Simulation summary

Crystal	Case	Theory	Remark	Transition-state energy relative to the isolated neutral passivated site and gas-phase HF [eV]
a Si dangling bond (backed by three O) near the interface of SiO2 on Si(001) (model 3)	3.6 Å into the amorphous SiO2 from interface 2, total charge 0, reaction: Si-H + HF → Si-F + H2	r2SCAN+rVV10	one path at one site in one model; more than one step, with one saddle converged; not checked against measurements	1.02
Si dangling bond back-bonded to two N and one O near the Si4O5N2/Si(001) interface	4.1 Å into the amorphous Si4O5N2 from interface 1, total charge 0, reaction: Si-H + HF → Si-F + H2	HISS	one path at one site in one model; an end point may not be fully relaxed; more than one step, with one saddle converged; not checked against measurements	0.99